First-principles data

With r²SCAN+rVV10, we obtain for KTlHgSnTe4 (I222) (at 300 K) a frequency below which heat is carried in 100 nm grains (50%) of 25 cm-1 and a frequency below which heat is carried in 100 nm grains (90%) of 68 cm-1.

Calculations on CsTbZnSe$_3$ (Cmcm) (T/K = 300) with r²SCAN+rVV10 yield a frequency below which heat is carried in 100 nm grains (50%) of 46 cm-1 and a frequency below which heat is carried in 100 nm grains (90%) of 137 cm-1.

Calculations on Zn$_2$AuGaTe$_4$ (I-42m) (T/K = 300) with r²SCAN+rVV10 yield a frequency below which heat is carried in 100 nm grains (50%) of 47 cm-1 and a frequency below which heat is carried in 100 nm grains (90%) of 86 cm-1.

Calculations on BiPdSbO$_6$ (P312) (T/K = 300) with DFT (r2SCAN) yield a frequency below which heat is carried in 100 nm grains (50%) of 84 cm-1 and a frequency below which heat is carried in 100 nm grains (90%) of 264 cm-1.

Calculations on Zr3Pt4Sb4 (I-42m) (at 600 K) with DFT (r2SCAN) yield a frequency below which heat is carried in 100 nm grains (50%) of 54 cm-1 and a frequency below which heat is carried in 100 nm grains (90%) of 117 cm-1.

Calculations on MnPdTeO6 (P-31c) (at 600 K) with r²SCAN+U yield a frequency below which heat is carried in 100 nm grains (50%) of 98 cm-1 and a frequency below which heat is carried in 100 nm grains (90%) of 226 cm-1.

With DFT (r2SCAN), we obtain for CdZnGe$_2$As$_4$ (I-4) (T/K = 300) a frequency below which heat is carried in 100 nm grains (50%) of 63 cm-1 and a frequency below which heat is carried in 100 nm grains (90%) of 130 cm-1.

Calculations on Cu$_3$NbTe$_2$S$_2$ (Cmm2) (T/K = 600) with DFT (r2SCAN) yield a frequency below which heat is carried in 100 nm grains (50%) of 43 cm-1 and a frequency below which heat is carried in 100 nm grains (90%) of 68 cm-1.

With r²SCAN+rVV10, we obtain for Cr$_2$SeS$_3$ (P3m1) (T/K = 600) a frequency below which heat is carried in 100 nm grains (50%) of 104 cm-1 and a frequency below which heat is carried in 100 nm grains (90%) of 181 cm-1.

Calculations on Ca$_2$PN$_3$ (Cmce) (T/K = 300) with DFT (r2SCAN) yield a frequency below which heat is carried in 100 nm grains (50%) of 114 cm-1 and a frequency below which heat is carried in 100 nm grains (90%) of 357 cm-1.

With r²SCAN+rVV10, we obtain for CaAl$_2$Te$_4$ (P4/nbm) (T/K = 300) a frequency below which heat is carried in 100 nm grains (50%) of 50 cm-1 and a frequency below which heat is carried in 100 nm grains (90%) of 309 cm-1.

With r²SCAN+rVV10, we obtain for SrCaSe$_2$ (R-3m) (T/K = 600) a frequency below which heat is carried in 100 nm grains (50%) of 81 cm-1 and a frequency below which heat is carried in 100 nm grains (90%) of 133 cm-1.

Calculations on AgBi$_2$RhO$_6$ (R3) (T/K = 300) with DFT (r2SCAN) yield a frequency below which heat is carried in 100 nm grains (50%) of 52 cm-1 and a frequency below which heat is carried in 100 nm grains (90%) of 229 cm-1.

With DFT (r2SCAN), we obtain for CaZnSi$_2$N$_4$ (I-4) (T/K = 600) a frequency below which heat is carried in 100 nm grains (50%) of 91 cm-1 and a frequency below which heat is carried in 100 nm grains (90%) of 465 cm-1.

Calculations on CuBe2GaS4 (I-42m) (at 300 K) with DFT (r2SCAN) yield a frequency below which heat is carried in 100 nm grains (50%) of 89 cm-1 and a frequency below which heat is carried in 100 nm grains (90%) of 220 cm-1.

With DFT (r2SCAN), we obtain for beta-ZnMoO$_4$ (T/K = 600) a frequency below which heat is carried in 100 nm grains (50%) of 105 cm-1 and a frequency below which heat is carried in 100 nm grains (90%) of 704 cm-1.

With r²SCAN+rVV10, we obtain for AuAsSe (Cm) (T/K = 300) a frequency below which heat is carried in 100 nm grains (50%) of 53 cm-1 and a frequency below which heat is carried in 100 nm grains (90%) of 86 cm-1.

Calculations on ThHTeI (R3m) (at 600 K) with r²SCAN+rVV10 yield a frequency below which heat is carried in 100 nm grains (50%) of 45 cm-1 and a frequency below which heat is carried in 100 nm grains (90%) of 92 cm-1.

With DFT (r2SCAN), we obtain for antifluorite Na$_2$O (T/K = 300) a frequency below which heat is carried in 100 nm grains (50%) of 141 cm-1 and a frequency below which heat is carried in 100 nm grains (90%) of 240 cm-1.

With r²SCAN+rVV10, we obtain for BaGa$_2$As$_2$ (P2$_1$/c) (T/K = 300) a frequency below which heat is carried in 100 nm grains (50%) of 42 cm-1 and a frequency below which heat is carried in 100 nm grains (90%) of 92 cm-1.

Calculations on InAlO3 (Pnma) (at 300 K) with DFT (r2SCAN) yield a frequency below which heat is carried in 100 nm grains (50%) of 89 cm-1 and a frequency below which heat is carried in 100 nm grains (90%) of 399 cm-1.

With DFT (r2SCAN), we obtain for BeSnAsP (Cc) (T/K = 300) a frequency below which heat is carried in 100 nm grains (50%) of 70 cm-1 and a frequency below which heat is carried in 100 nm grains (90%) of 187 cm-1.

With DFT (r2SCAN), we obtain for K$_2$Zn$_3$O$_4$ (C2/c) (T/K = 300) a frequency below which heat is carried in 100 nm grains (50%) of 65 cm-1 and a frequency below which heat is carried in 100 nm grains (90%) of 199 cm-1.

Calculations on BaCo$_2$V$_2$O$_8$ (I4$_1$/acd) (T/K = 300) with r²SCAN+U yield a frequency below which heat is carried in 100 nm grains (50%) of 59 cm-1 and a frequency below which heat is carried in 100 nm grains (90%) of 241 cm-1.

With r²SCAN+rVV10, we obtain for K$_2$Cd$_2$OSe$_2$ (C2/m) (T/K = 300) a frequency below which heat is carried in 100 nm grains (50%) of 37 cm-1 and a frequency below which heat is carried in 100 nm grains (90%) of 122 cm-1.

With r²SCAN+rVV10, we obtain for MnGeSe$_4$ (P2/m) (T/K = 300) a frequency below which heat is carried in 100 nm grains (50%) of 70 cm-1 and a frequency below which heat is carried in 100 nm grains (90%) of 126 cm-1.

Calculations on MnS2 (P-3m1) (at 300 K) with r²SCAN+rVV10 yield a frequency below which heat is carried in 100 nm grains (50%) of 117 cm-1 and a frequency below which heat is carried in 100 nm grains (90%) of 191 cm-1.

Calculations on hexagonal FeGe (P6/mmm) (at 300 K) with DFT (r2SCAN) yield a frequency below which heat is carried in 100 nm grains (50%) of 129 cm-1 and a frequency below which heat is carried in 100 nm grains (90%) of 233 cm-1.

With r²SCAN+U+rVV10, we obtain for RbCrCl$_3$ (C2/c) (T/K = 300) a frequency below which heat is carried in 100 nm grains (50%) of 31 cm-1 and a frequency below which heat is carried in 100 nm grains (90%) of 116 cm-1.

With DFT (r2SCAN), we obtain for La2Be2GeO7 (P-421m) (at 300 K) a frequency below which heat is carried in 100 nm grains (50%) of 72 cm-1 and a frequency below which heat is carried in 100 nm grains (90%) of 225 cm-1.

With r²SCAN+rVV10, we obtain for MgHgCd$_2$Se$_4$ (I-42m) (T/K = 300) a frequency below which heat is carried in 100 nm grains (50%) of 37 cm-1 and a frequency below which heat is carried in 100 nm grains (90%) of 87 cm-1.

Calculations on Pt$_2$Se$_3$S (P-3m1) (T/K = 600) with r²SCAN+rVV10 yield a frequency below which heat is carried in 100 nm grains (50%) of 69 cm-1 and a frequency below which heat is carried in 100 nm grains (90%) of 130 cm-1.